DFT results

When MnCuZn6 (P4/mmm, #123) ((001)-plane biaxial strain: +3%, cell clamped out of plane) is calculated with PBEsol, the density of states within about 0.2 eV of the Fermi level is 0.341 states/eV per atom, the spin polarisation near the Fermi level is -25.26 %, the largest spin moment on one atom is 3.142 μB and the mean in-plane stress, positive in tension is 6.042 GPa. We ran LDA on 1T-TiS2 (+1% uniaxial deformation along [0001]) and found that its density of states within about 0.2 eV of the Fermi level is 0.228 states/eV per atom, its mean Fermi velocity is 3.771 10⁵ m/s, its energy relative to the unstrained cell is 0.328 meV/atom and its uniaxial stress, positive in tension is 0.619 GPa. We ran PBEsol on ordered ScTe0.5S0.5 (P4/mmm, #123) (lattice fixed to that of Sc2TeSe) and found that its density of states within about 0.2 eV of the Fermi level is 0.703 states/eV per atom, its mean Fermi velocity is 5.374 10⁵ m/s, its shear modulus (Hill average) is 32.87 GPa, its Young's modulus (Hill average) is 84.62 GPa, its elastic constant C11 is 110.6 GPa and its elastic constant C12 is 70.11 GPa. When Nb2CSe2 (P-3m1, #164) is calculated with optB88-vdW, the density of states within about 0.2 eV of the Fermi level is 0.225 states/eV per atom. We ran v2-sregTM on Ti5Pt (Cmmm, #65) (+2% uniaxial deformation along [010]) and found that its density of states within about 0.2 eV of the Fermi level is 1.190 states/eV per atom. When Ba2IrHgN (P4/mmm) is calculated with LDA, the density of states within about 0.2 eV of the Fermi level is 0.475 states/eV per atom, the shear modulus (Hill average) is 32.75 GPa, the Young's modulus (Hill average) is 85.71 GPa, the elastic constant C11 is 111.8 GPa, the elastic constant C12 is 23.84 GPa and the elastic constant C13 is 38.16 GPa. We ran r²SCAN+rVV10 on Co2AlSn2 (P-3m1) (+2% biaxial strain in the (10-10) plane) and found that its density of states within about 0.2 eV of the Fermi level is 0.333 states/eV per atom, its energy relative to the unstrained cell is 9.901 meV/atom and its mean in-plane stress, positive in tension is 4.948 GPa. We ran PBEsol on Ag3In2Sn2 (I4mm) (-1% biaxial strain in the (001) plane) and found that its density of states within about 0.2 eV of the Fermi level is 0.316 states/eV per atom, its energy relative to the unstrained cell is 0.139 meV/atom and its mean in-plane stress, positive in tension is -0.159 GPa. We ran LDA (VWN) on HgAg5Zn2 (I4/mmm, #139) (remark: doubtful: the k-mesh, or the interpolation on it, may be too coarse) and found that its density of states within about 0.2 eV of the Fermi level is 0.292 states/eV per atom. We ran WC on Zr4PtCu (I422) (-1% biaxial strain in the (100) plane) and found that its density of states within about 0.2 eV of the Fermi level is 1.131 states/eV per atom. When CsNbCl3 (P6_3/mmc, #194) is calculated with PBEsol (remark: doubtful: a missing or small moment may come from starting with too little spin, or none), the density of states within about 0.2 eV of the Fermi level is 0.390 states/eV per atom. We ran PBEsol on CrFe5Al2 (I4/mmm, #139) (+1.2% uniaxial deformation along [001]) and found that its density of states within about 0.2 eV of the Fermi level is 0.914 states/eV per atom, its spin polarisation near the Fermi level is 36.54 %, its largest spin moment on one atom is 2.221 μB, its magnetocrystalline anisotropy (positive for an easy axis) is 0.003 meV/atom, its magnetocrystalline anisotropy per volume (positive for an easy axis) is 0.045 MJ/m³ and its orbital moment of the most magnetic element is 0.020 μB. We ran TPSS on NbAu4 (I4/m) and found that its density of states within about 0.2 eV of the Fermi level is 0.926 states/eV per atom. When AlIn2N2P (P3m1, #156) (shear strain of +3.38% between the [11-20] and [1-100] directions) is calculated with r2SCAN, the density of states within about 0.2 eV of the Fermi level is 0.091 states/eV per atom, the energy relative to the unstrained cell is 2.689 meV/atom and the shear stress is 1.504 GPa. When Ba2CaReO6 (I4/m, #87) is calculated with PBEsol, the density of states within about 0.2 eV of the Fermi level is 0.442 states/eV per atom. When WCo3 (P4/mmm, #123) is calculated with LDA, the density of states within about 0.2 eV of the Fermi level is 1.106 states/eV per atom, the spin polarisation near the Fermi level is -34.94 % and the largest spin moment on one atom is 1.606 μB. We ran GFN1-xTB (tight binding) on GeSi6C3 (R3m, #160) (pressure: 1.5 GPa) (remark: doubtful: the cell's symmetry or starting geometry may have kept it from a lower structure) and found that its density of states within about 0.2 eV of the Fermi level is 0.353 states/eV per atom. When Y2Ti2Rh3 (R-3m, #166) (lattice fixed to that of Y2Hf2Rh3) is calculated with r2SCAN, the density of states within about 0.2 eV of the Fermi level is 0.545 states/eV per atom. We ran rMS-RPBEl on Y2Ga3 (Cmcm, #63) and found that its density of states within about 0.2 eV of the Fermi level is 0.575 states/eV per atom. When Ti2PtTe6 (C2/m, #12) (pressure: 6 GPa) is calculated with r²SCAN+rVV10, the density of states within about 0.2 eV of the Fermi level is 0.518 states/eV per atom. When LaAgZn2 (Fm-3m, #225) (lattice fixed to that of ZrAgZn2) is calculated with rSCAN, the density of states within about 0.2 eV of the Fermi level is 0.264 states/eV per atom and the mean Fermi velocity is 5.945 10⁵ m/s. When Te3As4 (R-3m, #166) ((0001)-plane biaxial strain: +1.2%) is calculated with r²SCAN+D4 (remark: doubtful: the average over energy may be far from the value at the Fermi level itself, and can even change the other way), the density of states within about 0.2 eV of the Fermi level is 0.083 states/eV per atom. We ran PBEsol on Co2Pt4AuCu (P4mm, #99) and found that its density of states within about 0.2 eV of the Fermi level is 0.883 states/eV per atom, its spin polarisation near the Fermi level is -47.64 % and its largest spin moment on one atom is 1.956 μB. We ran vdW-DF-cx on Pd7Al3 (C2/m, #12) ((010)-plane biaxial strain: -1.6%) and found that its density of states within about 0.2 eV of the Fermi level is 0.298 states/eV per atom. When Sc2Au4Cd3 (P-3m1, #164) is calculated with SOGGA, the density of states within about 0.2 eV of the Fermi level is 0.496 states/eV per atom. When Co2NiGa3 (P4/mmm, #123) ((001)-plane biaxial strain: -1.5%, cell clamped out of plane) is calculated with PBEsol, the density of states within about 0.2 eV of the Fermi level is 0.493 states/eV per atom, the energy relative to the unstrained cell is 7.286 meV/atom and the mean in-plane stress, positive in tension is -6.663 GPa. When Cd6Rh2Pt (P-3m1, #164) is calculated with r2SCAN, the density of states within about 0.2 eV of the Fermi level is 0.374 states/eV per atom. When RuPtP (F-43m, #216) ((110)-plane biaxial strain: +1%, cell clamped out of plane) is calculated with r2SCAN, the density of states within about 0.2 eV of the Fermi level is 0.341 states/eV per atom, the mean Fermi velocity is 8.568 10⁵ m/s, the energy relative to the unstrained cell is 4.758 meV/atom and the mean in-plane stress, positive in tension is 5.310 GPa. We ran PBEsol on Ti2ZnN (R-3m, #166) (+2.4% strain along [1-100], no Poisson relaxation) and found that its density of states within about 0.2 eV of the Fermi level is 0.679 states/eV per atom, its mean Fermi velocity is 2.767 10⁵ m/s, its energy relative to the unstrained cell is 6.240 meV/atom and its uniaxial stress, positive in tension is 6.521 GPa. When Pd5Ag2Se (I4mm, #107) (lattice fixed to that of Pd5Ag2Te) is calculated with vdW-DF-C09, the density of states within about 0.2 eV of the Fermi level is 0.653 states/eV per atom. We ran r2SCAN on CoNiPt2 (P-6m2, #187) (remark: doubtful: two programs disagree under PBEsol) and found that its density of states within about 0.2 eV of the Fermi level is 0.982 states/eV per atom. When NbPd2 (Immm) (at 6 GPa) is calculated with PBEsol, the density of states within about 0.2 eV of the Fermi level is 0.592 states/eV per atom and the mean Fermi velocity is 5.761 10⁵ m/s.